V2Mo2O11 (R-3m) / r2SCAN+D3(BJ)-ATM (remark: doubtful) / harmonic average of the effective mass of holes over crystal directions 2.068 m0
Ti2SiO6 (C2), uniaxial ε_[001] = -3%, ε⊥ = 0 / DFT (PBE) (remark: doubtful) / harmonic average of the effective mass of holes over crystal directions 2.061 m0
CdPTe3 (C2/m) / r2SCAN+D3(BJ) (remark: doubtful) / harmonic average of the effective mass of holes over crystal directions 0.431 m0
ordered AlSe0.75S0.25 (P3m1) / r2SCAN+rVV10 / harmonic average of the effective mass of holes over crystal directions 0.538 m0
NaAgClBr (R3m) / DFT (PBE) / harmonic average of the effective mass of holes over crystal directions 1.253 m0 / Hill shear modulus 4.10 GPa / VRH Young's modulus 11.73 GPa / stiffness matrix element C11 37.94 GPa / stiffness matrix element C12 26.18 GPa
BeHgZn2Te4 (C2), +2.4% biaxial strain in the (001) plane / PBE+D3(BJ) / harmonic average of the effective mass of holes over crystal directions 0.181 m0 / strain energy per atom 9.351 meV per atom / mean biaxial stress (tension positive) 1.902 GPa
InAlO3 (R3c), +1% biaxial strain in the (11-20) plane / DFT (PBEsol) / harmonic average of the effective mass of holes over crystal directions 2.530 m0 / strain energy per atom 1.824 meV per atom / mean biaxial stress (tension positive) 3.135 GPa
Lu3CuS3Te2 (P-62m), -1.5% equibiaxial strain in (10-10) / DFT (PBE) / harmonic average of the effective mass of holes over crystal directions 0.612 m0 / strain energy per atom 1.993 meV per atom / mean biaxial stress (tension positive) -0.534 GPa
ordered MgS0.25Te0.75 (P-4m2) / PBEsol+D3(BJ) (remark: doubtful) / harmonic average of the effective mass of holes over crystal directions 0.446 m0
Ca2AlVO6 (Fm-3m), at 6 GPa / DFT (PBE) (remark: doubtful) / harmonic average of the effective mass of holes over crystal directions 1.062 m0
W3MoS6Se2 (P3m1), +1.5% axial strain in the [11-20] direction / PBE+D3(BJ) / harmonic average of the effective mass of holes over crystal directions 0.694 m0 / strain energy per atom 2.529 meV per atom / σ (uniaxial, tension positive) 3.138 GPa
ordered In0.5Al0.5Se (Cm), +1% axial strain in the [100] direction / PBE+D3(BJ) / harmonic average of the effective mass of holes over crystal directions 0.315 m0 / strain energy per atom 0.447 meV per atom / σ (uniaxial, tension positive) 0.629 GPa
Ga4TeSe2S (R3m), -2.4% equibiaxial strain in (0001) / PBE+D3(BJ) / harmonic average of the effective mass of holes over crystal directions 0.252 m0 / strain energy per atom 10.35 meV per atom / mean biaxial stress (tension positive) -2.779 GPa
KCuH2O2 (Pm) / PBE+D3(BJ) (remark: doubtful) / harmonic average of the effective mass of holes over crystal directions 3.565 m0
LiCAF (LiCAF) / DFT (LDA) (remark: doubtful) / harmonic average of the effective mass of holes over crystal directions 8.032 m0
cubic perovskite rubidium cadmium fluoride, under +0.75% shear between [001] and [110] / TPSS (remark: doubtful) / harmonic average of the effective mass of holes over crystal directions 1.037 m0